[HSE06] ZnO, Pd substitutional on Zn, charge 0, spin 1, about Cs symmetry, nucleus: O with 3 Zn at 1.97 Å and 1 Pd at 2.14 Å, 2.14 Å from the atom with the most spin, mean of 2 alike: ¹⁷O principal hyperfine coupling constant (smallest in magnitude) = -21.0 MHz, ¹⁷O A-tensor eigenvalue of intermediate magnitude = -22.8 MHz, ¹⁷O principal hyperfine coupling constant (largest in magnitude) = -61.4 MHz, core correction A1c to the ¹⁷O Fermi-contact hyperfine coupling = 11.3 MHz
[HSE06 ΔSCF on r²SCAN geometries] amorphous In-Zn-O with In:Zn = 1:2, In atom (with a share of the trapped electrons; neighbours O at 2.14, 2.16, 2.27 and 2.35 Å; nearest metal Zn at 2.67 Å; 1.74 Å from the defect) at an O vacancy (charge 0; the missing O was bonded to 2 In and 1 Zn; nearest metals Zn at 1.6 Å, In at 1.7 Å, In at 1.8 Å, In at 3.3 Å and Zn at 3.6 Å) (remark: not checked against measurements; a learned potential made the glass): In 3d core-level binding energy shift relative to the In average in the defect-free film = -0.02 eV